According to r2SCAN meta-GGA, the neutral palladium vacancy (V$_{Pd}$) in CaPdAlSi$_{2}$ in I$\bar{4}$m2, no. 119 (relative to the pure elements, supercell of 45 atoms) has a formation energy of 2.35 eV.
At the r2SCAN meta-GGA level, the neutral rhodium vacancy (V$_{Rh}$) in Ru$_{5}$Rh in R32, no. 155 (supercell of 24 atoms, under ruthenium-rich conditions) shows a formation energy of 2.71 eV.
According to HSE06 hybrid DFT, the neutral actinium vacancy (V$_{Ac}$) in NaAcFeH$_{6}$ in P3m1, no. 156 (relative to the pure elements, supercell of 54 atoms) (remark: doubtful: it includes the strain energy of another functional's geometry) has a formation energy of 4.90 eV.
At the HSE06 hybrid DFT level, the neutral titanium vacancy (V$_{Ti}$) (site 2 of 3) in NbTi$_{5}$Si$_{6}$ in Immm, no. 71 (relative to the pure elements, supercell of 24 atoms) (remark: doubtful: it includes the strain energy of another functional's geometry) shows a formation energy of 2.14 eV.
According to WC, a neutral zinc-on-cadmium antisite (Zn$_{Cd}$) in CdZn$_{3}$Te$_{4}$ in P1, no. 1 (relative to the pure elements, supercell of 32 atoms) (remark: doubtful: it includes the strain energy of another functional's geometry) has a formation energy of 0.02 eV.
At the r2SCAN+SOC level, a neutral Ca-on-Pd antisite (site 2 of 2) in Ca5Pd2Ge in Fmmm (32-atom cell, from the pure elements) (remark: doubtful: it includes the strain energy of another functional's geometry) shows a formation energy of 3.57 eV.
At the r2SCAN meta-GGA level, neutral interstitial fluorine (F$_{i}$) in BaO$_{2}$F in R3m, no. 160 (relative to the pure elements, supercell of 32 atoms) shows a formation energy of -2.12 eV.
At the DFT-LDA level, a neutral tungsten-on-molybdenum antisite (W$_{Mo}$) in Sn$_{2}$WMo$_{2}$S$_{10}$ in P1, no. 1 (relative to the pure elements, supercell of 30 atoms) (remark: doubtful: it includes the strain energy of another functional's geometry) shows a formation energy of 0.14 eV.
According to r2SCAN+SOC, a neutral La vacancy (site 1 of 3) in SrLa3Au4 in P4/mmm (32-atom cell, from the pure elements) (remark: doubtful: it includes the strain energy of another functional's geometry) has a formation energy of 1.83 eV.
According to GGA-PBEsol, a neutral copper-on-arsenic antisite (Cu$_{As}$) in Pd$_{2}$CuAs in Fm$\bar{3}$m, no. 225 (relative to the pure elements, supercell of 32 atoms) (remark: doubtful) has a formation energy of 0.18 eV.
At the r2SCAN meta-GGA level, the neutral molybdenum vacancy (V$_{Mo}$) (site 1 of 2) in HfTiMo$_{2}$N$_{2}$ in Pm, no. 6 (relative to the pure elements, supercell of 24 atoms) shows a formation energy of 2.23 eV.
At the HSE06 hybrid DFT level, a neutral phosphorus-on-rhodium antisite (P$_{Rh}$) in LaRhPF in P4/nmm, no. 129 (relative to the pure elements, supercell of 32 atoms) (remark: doubtful: it includes the strain energy of another functional's geometry) shows a formation energy of 3.12 eV.
According to r2SCAN meta-GGA, a neutral Zn-on-Ir antisite (next to 4 Ir, 6 Ti and 2 Zn) in Ti5Ir6Zn in C2/m (24-atom cell, from the pure elements) has a formation energy of 1.42 eV.
At the r2SCAN meta-GGA level, a neutral tellurium-on-molybdenum antisite (Te$_{Mo}$) (site 1 of 3) in TaMo$_{3}$Se$_{6}$Te$_{2}$ in Cm, no. 8 (relative to the pure elements, supercell of 24 atoms) (remark: doubtful: it includes the strain energy of another functional's geometry) shows a formation energy of 4.33 eV.
According to PET-OMat-S (machine-learned potential), a neutral niobium-on-iron antisite (Nb$_{Fe}$) (site 1 of 4) in Y$_{3}$NbFe$_{8}$ in Cm, no. 8 (relative to the pure elements, supercell of 36 atoms) has a formation energy of 0.54 eV.
According to MS-B86bl, the neutral indium vacancy (V$_{In}$) (site 1 of 2) in In$_{5}$Ga$_{3}$Te$_{8}$ in I4/mmm, no. 139 (relative to the pure elements, supercell of 32 atoms) (remark: doubtful: it includes the strain energy of another functional's geometry) has a formation energy of 0.45 eV.
At the PET-OMAD-S (machine-learned potential) level, a neutral palladium-on-gold antisite (Pd$_{Au}$) (next to 4 Al, 8 Au and 1 Pd) in PdAu$_{3}$Al in C2/m, no. 12 (relative to the pure elements, supercell of 30 atoms) shows a formation energy of -0.68 eV.
According to PET-OMat-S (machine-learned potential), a neutral Ge-on-Si antisite in HfGeSiN4 in I212121 (28-atom cell, from the pure elements) has a formation energy of 2.56 eV.
According to SevenNet-0 (machine-learned potential), the neutral barium vacancy (V$_{Ba}$) in BaAgAl$_{3}$ in I4mm, no. 107 (relative to the pure elements, supercell of 25 atoms) has a formation energy of 2.56 eV.
At the GGA-PBEsol level, the neutral cadmium vacancy (V$_{Cd}$) (site 6 of 6) in Cd$_{6}$S$_{2}$SeTe$_{3}$ in P3m1, no. 156 (relative to the pure elements, supercell of 36 atoms) shows a formation energy of 2.69 eV.
At the PET-OMAD-S+D3(BJ) (machine-learned potential) level, neutral interstitial zirconium (Zr$_{i}$) in Zr$_{2}$Sn$_{2}$S$_{7}$Se in Pm, no. 6 (relative to the pure elements, supercell of 24 atoms) shows a formation energy of -3.47 eV.
At the r2SCAN meta-GGA level, the neutral polonium vacancy (V$_{Po}$) in Ba$_{2}$PoMnO$_{6}$ in Fm$\bar{3}$m, no. 225 (relative to the pure elements, supercell of 40 atoms) (remark: not the ground state) shows a formation energy of 6.09 eV.
According to r2SCAN meta-GGA, a neutral zinc-on-aluminum antisite (Zn$_{Al}$) in Mg$_{3}$ZnAl$_{3}$Ge$_{2}$ in P31m, no. 157 (relative to the pure elements, supercell of 27 atoms) has a formation energy of -0.12 eV.
According to r2SCAN meta-GGA, a neutral tellurium-on-selenium antisite (Te$_{Se}$) (site 1 of 2) in Zn$_{6}$S$_{2}$Se$_{3}$Te in P$\bar{4}$m2, no. 115 (relative to the pure elements, supercell of 24 atoms) has a formation energy of 0.76 eV.
According to HSE06 hybrid DFT, a neutral Ti vacancy in HfTi4C5 in I4/m (40-atom cell, from the pure elements) (remark: doubtful: it includes the strain energy of another functional's geometry) has a formation energy of 10.06 eV.
At the r2SCAN meta-GGA level, a neutral Pt-on-Nb antisite in NbPt6Sn in P4/mmm (32-atom cell, from the pure elements) shows a formation energy of 1.88 eV.
At the r2SCAN meta-GGA level, a neutral H interstitial in CsRb2Ag3Bi2 in R-3m (32-atom cell, from the pure elements) shows a formation energy of 0.99 eV.
According to GGA-PBEsol, the neutral lanthanum vacancy (V$_{La}$) (5-fold site) in La$_{2}$Sb in P4/nmm, no. 129 (supercell of 24 atoms, under lanthanum-rich conditions) has a formation energy of 2.56 eV.
At the optB88-vdW level, a neutral niobium-on-platinum antisite (Nb$_{Pt}$) (next to 12 Pt) in NbPt$_{7}$ in C2/m, no. 12 (supercell of 32 atoms, under platinum-rich conditions) (remark: doubtful: it includes the strain energy of another functional's geometry) shows a formation energy of 0.73 eV.
At the GGA-PBEsol level, the neutral vanadium vacancy (Vac$_{V}$) in Tl$_{2}$VF$_{6}$ in Fm$\bar{3}$m, no. 225 (relative to the pure elements, supercell of 36 atoms) (remark: doubtful) shows a formation energy of 8.30 eV.
At the PET-OMat-S (machine-learned potential) level, the neutral potassium vacancy (V$_{K}$) (next to 6 Bi and 8 K) in K$_{5}$AuBi$_{2}$ in R$\bar{3}$m, no. 166 (relative to the pure elements, supercell of 32 atoms) shows a formation energy of 0.45 eV.
At the PET-OMat-S (machine-learned potential) level, neutral interstitial hydrogen (H$_{i}$) in Hf$_{3}$ZrSe$_{6}$Te$_{2}$ in P2/m, no. 10 (relative to the pure elements, supercell of 24 atoms) (remark: doubtful: it includes the strain energy of another functional's geometry) shows a formation energy of 0.65 eV.